Calculated properties

| formula | space group | system | method | remark | result | experiment |
|---|---|---|---|---|---|---|
| tetragonal HgSnBi | I4mm, tetragonal | constrained to the InSnBi lattice | mBEEF | - | electronic density of states near the Fermi level (within about 0.2 eV) 0.528 states/eV per atom; ⟨v$_{F}$⟩ 9.472 10⁵ m/s | - |
| tetragonal Sr$_{2}$Au$_{3}$AlGe$_{4}$ | P$\bar{4}$m2, tetragonal | uniaxially strained by -0.8% along [001] | WC | - | electronic density of states near the Fermi level (within about 0.2 eV) 0.303 states/eV per atom | - |
| hexagonal CdAl$_{2}$B$_{6}$ | P6/mmm, hexagonal | - | DFT (LDA) | - | electronic density of states near the Fermi level (within about 0.2 eV) 0.100 states/eV per atom | - |
| trigonal Ba$_{2}$NiLi$_{3}$Si$_{2}$ | P3m1, trigonal | - | r2SCAN+rVV10 | - | electronic density of states near the Fermi level (within about 0.2 eV) 0.403 states/eV per atom | - |
| Sc5Pt4Hg | P4/mmm | - | DFT (LDA) | - | electronic density of states near the Fermi level (within about 0.2 eV) 0.678 states/eV per atom | - |
| Heusler TiPd$_{2}$Al | Fm$\bar{3}$m, cubic | - | DFT (r2SCAN) | - | electronic density of states near the Fermi level (within about 0.2 eV) 0.796 states/eV per atom; ⟨v$_{F}$⟩ 3.252 10⁵ m/s | - |
| MgPd4Ag4 | I4/mmm | -3% biaxial strain in the (110) plane | DFT (PBEsol) | - | electronic density of states near the Fermi level (within about 0.2 eV) 0.387 states/eV per atom; energy difference ΔE with respect to the unstrained lattice 14.31 meV/atom; avg. in-plane stress (+ = tension) -5.325 GPa | - |
| orthorhombic Sr$_{3}$C | Cmme, orthorhombic | at a pressure of 1 GPa | optB88-vdW | - | electronic density of states near the Fermi level (within about 0.2 eV) 1.010 states/eV per atom | - |
| rhombohedral TiWS$_{3}$Se | R3m, rhombohedral | - | DFT (r2SCAN) | - | electronic density of states near the Fermi level (within about 0.2 eV) 0.354 states/eV per atom | - |
| monoclinic MnCoNi$_{2}$B$_{4}$ | Pm, monoclinic | - | DFT (LDA) | - | electronic density of states near the Fermi level (within about 0.2 eV) 0.456 states/eV per atom; maximum local spin moment 0.000 μ_B | - |
| tetragonal Lu$_{2}$WMo | P4mm, tetragonal | -3% isotropic strain within the (100) plane | DFT (PBEsol) | - | electronic density of states near the Fermi level (within about 0.2 eV) 0.830 states/eV per atom; ⟨v$_{F}$⟩ 3.502 10⁵ m/s; energy difference ΔE with respect to the unstrained lattice 25.88 meV/atom; avg. in-plane stress (+ = tension) -6.672 GPa | - |
| tetragonal LaPtIn$_{4}$Ga$_{2}$ | P4/mmm, tetragonal | +1.5% isotropic strain within the (001) plane | r2SCAN-L | - | electronic density of states near the Fermi level (within about 0.2 eV) 0.332 states/eV per atom | - |
| tetragonal PtCo$_{8}$ | I4/mmm, tetragonal | - | GAM | - | electronic density of states near the Fermi level (within about 0.2 eV) 1.103 states/eV per atom; spin polarization near the Fermi level -76.13 %; maximum local spin moment 1.864 μ_B | - |
| tetragonal Al$_{2}$Ir | I4$_{1}$/amd, tetragonal | - | DFT (LDA) | - | electronic density of states near the Fermi level (within about 0.2 eV) 0.406 states/eV per atom | - |
| Sc3HfCo4 | Pmmm | +0.75% biaxial strain in the (001) plane | DFT (PBEsol) | - | electronic density of states near the Fermi level (within about 0.2 eV) 0.514 states/eV per atom; spin polarization near the Fermi level 33.65 %; maximum local spin moment 0.498 μ_B; energy difference ΔE with respect to the unstrained lattice 0.993 meV/atom; avg. in-plane stress (+ = tension) 1.749 GPa | - |
| rhombohedral LaY$_{4}$ | R$\bar{3}$m, rhombohedral | - | MS-PBEl | - | electronic density of states near the Fermi level (within about 0.2 eV) 1.591 states/eV per atom | - |
| tetragonal Ru$_{4}$IrPdGe$_{2}$ | P$\bar{4}$m2, tetragonal | constrained to the Fe$_{4}$IrPdGe$_{2}$ lattice | HSE03 | doubtful: it relaxed to a cell whose proportions differ from the given one's by over 8% | electronic density of states near the Fermi level (within about 0.2 eV) 0.525 states/eV per atom | - |
| Ti2Nb3Co5 | P4/mmm | - | hybrid DFT (HSE06) | - | electronic density of states near the Fermi level (within about 0.2 eV) 0.486 states/eV per atom | - |
| CsLiLaRuO6 | F-43m | - | BLYP | - | electronic density of states near the Fermi level (within about 0.2 eV) 0.527 states/eV per atom | - |
| trigonal CoNiCuAl$_{2}$ | P3m1, trigonal | at a pressure of 3 GPa | DFT (LDA) | - | electronic density of states near the Fermi level (within about 0.2 eV) 0.549 states/eV per atom | - |
| Sr2Ag2PSb | P-6m2 | +1.5% biaxial strain in the (10-10) plane | DFT (PBEsol) | doubtful: the average over energy may be far from the value at the Fermi level itself, and can even change the other way | electronic density of states near the Fermi level (within about 0.2 eV) 0.054 states/eV per atom | - |
| ruthenium | - | - | DFT (r2SCAN) | - | electronic density of states near the Fermi level (within about 0.2 eV) 0.785 states/eV per atom; shear modulus (VRH average) 207.4 GPa; VRH-averaged elastic modulus E 517.2 GPa; total energy with respect to the face-centered cubic phase -118.9 meV/atom; ν$_{VRH}$ 0.247; polycrystalline longitudinal elastic wave velocity v$_{l}$ 7.057 km s⁻¹ | shear modulus 170 GPa (hexagonal, 293 K), Young's modulus 414 GPa (hcp, 293 K, static), Poisson's ratio 0.25 (hcp), longitudinal speed of sound 6530 m/s |
| orthorhombic Au$_{4}$AgGa | Cmmm, orthorhombic | - | DFT (PBEsol) | - | electronic density of states near the Fermi level (within about 0.2 eV) 0.273 states/eV per atom | - |
| hexagonal Pt$_{5}$Cu | P$\bar{6}$m2, hexagonal | - | DFT (r2SCAN) | - | electronic density of states near the Fermi level (within about 0.2 eV) 1.171 states/eV per atom | - |